DFT results

Formula & Symmetry & System & Theory & Remark & Result \\
\hline
CHNH_ads → CNH_ads + H_ads on silicon-terminated TiSi₂(111) with the C54 structure & - & - & harmonic transition-state theory on r²SCAN+rVV10//rev-vdW-DF2 & the same calculation in rev-vdW-DF2 missed its lab check on barriers; the surface itself rearranges & log10 kb (s⁻¹ per site, unit coverages) at 300 °C 7.7 \\
diamond cubic silicon & Fd3̄m & boron–manganese defect pair (B_Si–Mnᵢ), charge 0, spin 2, about Cs symmetry, nucleus: Si with 4 Si at 2.36 to 2.41 Å and 1 Mn at 2.76 Å, 2.76 Å from the atom with the most spin & HSE06 & the isotropic part lacks core polarization & ²⁹Si principal hyperfine coupling constant (smallest in magnitude) -4.13 MHz; median-magnitude eigenvalue of A(²⁹Si) -4.65 MHz; largest-magnitude principal value of the ²⁹Si hyperfine tensor -8.62 MHz \\
a-SiO₂ (4.1 OH/nm²) & - & reaction O-H* + Ru(cymene)(chd) → O-Ru(chd)(cymene·H)* (Ru(cymene)(chd) = (1,3-cyclohexadiene)(p-cymene)ruthenium) at a full inhibitor layer of bis(dimethylamino)dimethylsilane (bound by SiMe2(NMe2)2 + H* → SiC4H12N* + C2H7N; 2.1 per nm²), less one molecule per cell,, 1.45 nm² cell, gas at 10 Pa & transition-state theory on r²SCAN+rVV10 & not checked against measurements; one patch of a glass that a learned potential made; the product can fall back, so it assumes a further step that takes 1 s; the reference layer relaxed to a lower form; the slab has a lower form; with estimated vibrations & log10 of the site-normalised net rate (s⁻¹) at 150 °C, parallel reactions not considered -20.6; log10 of the site-normalised net rate (s⁻¹) at 250 °C, parallel reactions not considered -19.8; log10 of the site-normalised net rate (s⁻¹) at 350 °C, parallel reactions not considered -19.2 \\
β-gallium(III) oxide & C2/m & zinc on the gallium site, in its lowest form at each charge & HSE06 & the supercell may bias an open shell's anisotropy; not checked against measurements & P_min (q = +1, EF at VBM), lowest principal value of the elastic dipole tensor Pij (P > 0 for expansion) 0.4 eV; intermediate principal value of the elastic dipole tensor (positive = expansive) for charge state +1, Fermi level at the VBM 6.3 eV; maximum principal elastic dipole, charge +1, EF − E_VBM = 0 (positive for expansion) 11.3 eV \\
isolated neutral H–Mg diatomic system & - & lowest electronic state found, relative to the separate atoms & scalar-relativistic CCSD(T) & not checked against measurements & interatomic potential at 0.25 Å 199.5 eV; interatomic potential at 0.3 Å 134.8 eV; interatomic potential at 0.35 Å 95.90 eV; interatomic potential at 0.4 Å 71.31 eV; interatomic potential at 0.45 Å 55.07 eV; interatomic potential at 0.5 Å 43.80 eV \\
a-InGaZnO₄ model prepared by cooling at 3 K/ps & - & O atom (bonded to 2 Ga and 1 Zn; 2.60 Å from the defect) at interstitial H (charge -1; as H on metal; nearest metals Ga at 1.7 Å, Zn at 1.9 Å, Ga at 2.4 Å, Ga at 2.6 Å and Ga at 3.2 Å) & HSE06 on r²SCAN geometries & such values missed their lab check; a learned potential made the glass; usually not the lowest form at this charge & nuclear quadrupole coupling constant C_Q of ¹⁷O 4.70 MHz \\
a-Al₂O₃ (7.2 OH/nm²) & - & reaction O-H* + Mo(MeCp)(CO)2(NO) → O-Mo(CO)2(NO)* + MeCpH (Mo(MeCp)(CO)2(NO) = dicarbonyl(methylcyclopentadienyl)(nitrosyl)molybdenum) at a full inhibitor layer of bis(dimethylamino)dimethylsilane (bound by SiMe2(NMe2)2 + H* → SiC4H12N* + C2H7N; 1.8 per nm²), 1.11 nm² cell & optB88-vdW//r²SCAN+rVV10 & not checked against measurements; one patch of a glass that a learned potential made; the slab has a lower form & ΔE, separated reactants → adsorbed products 1.22 eV; reaction energy to the fully separated products, referenced to the separated reactants 0.77 eV \\
gas-phase ion-pair formation e⁻ + AsEt3 → AsEt2⁻ + C2H5⁺ + e⁻ & - & - & PBE0-D3(BJ)//ωB97X-D3(BJ) & not checked against measurements & minimum energy thermochemically required for the reaction at 0 K 9.99 eV \\
Al5W & P6322 & 0.2 at.% excess W & RPBE + dilute-defect thermodynamics & the same calculation in r2SCAN missed its lab check on diffusion in compounds; a lower path may exist; may depend on the cell's size & Q_eff (E_f + Em) for diffusion via W interstitials, ⊥ c, 300 °C 5.41 eV \\
oxidative addition W(CO)₅(g) + CH₃OH(g) → WH(CH₃O)(CO)₅(g) & - & - & ωB97M-V//ωB97X-D3(BJ) & - & Eckart tunnelling factor κ at 100 °C for the highest TS 2.8; Eckart tunnelling factor κ at 200 °C for the highest TS 1.8; Eckart tunnelling factor κ at 300 °C for the highest TS 1.5; Eckart tunnelling factor κ at 400 °C for the highest TS 1.3 \\
an O vacancy with added 2 H near the interface of orthorhombic Hf0.5Zr0.5O2(100) on amorphous SiO2 & - & 0.7 Å into the orthorhombic Hf0.5Zr0.5O2 from interface 1 & HSE06 & one site in one model & net magnetic moment (spin only) in charge state 0 0.00 μ_B \\
CCN* dissociation into CN* and C* on the Co/Si-terminated CoSi(100) surface & - & - & harmonic transition-state theory on r²SCAN+rVV10//rev-vdW-DF2 & the same calculation in rev-vdW-DF2 missed its lab check on barriers; the surface itself rearranges; the slab's lower magnetic state isn't used & log10 kb (s⁻¹ per site, unit coverages) at 300 °C 3.3 \\
N on O's site in amorphous Ga-Zn oxide (Ga:Zn = 1:1) & - & at an O site originally bonded to Ga at 1.83 Å, Ga at 1.88 Å, Zn at 1.99 Å & HSE06 (relaxed in HSE06) & a learned potential made the glass; not checked against measurements, and a related check on crystals missed; the RPA puts such levels lower in energy; one site in one model & (+/-) transition level below the conduction band 1.30 eV \\
reaction Co(acac)2(g) + AlI3(g) → CoAl(s) + 2 CH3CHCH2(g) + 11/3 CO(g) + 3/2 I2(g) + 1/3 CH4(g) + 1/3 H2O(g) & - & acac: acetylacetonate & ωB97M(2) with measured sublimation enthalpies and rev-vdW-DF2's formation energy of the solid & the same calculation in ωB97M-V missed its lab check & ΔH(298 K) of reaction 5.05 eV \\
single Cl-for-O substitution in an amorphous oxide with cation composition In:Ga:Zn = 1:4:1 & - & at an O site originally bonded to Ga at 1.82 Å, Zn at 1.96 Å, In at 2.08 Å, Fermi level at the conduction band minimum, against ½Cl2 and ½O2 & HISS & a learned potential made the glass; not checked against measurements; one site in one model; includes a lasting rearrangement of the glass & E_form, charge state -1 3.18 eV \\
LiPd2Tl & I4/mmm & r2SCAN structure & HSE06 + Boltzmann transport with a constant mean free path & not checked against measurements & transverse orbital magnetoresistance Δρ/ρ at Bλ = 100 T nm (averaged over three axes) 0.62 %; transverse orbital magnetoresistance Δρ/ρ at Bλ = 1000 T nm (averaged over three axes) 21 %; longitudinal orbital MR (three-axis average, field × mean free path = 100 T nm) 0.34 %; longitudinal orbital MR (three-axis average, field × mean free path = 1000 T nm) 9.3 % \\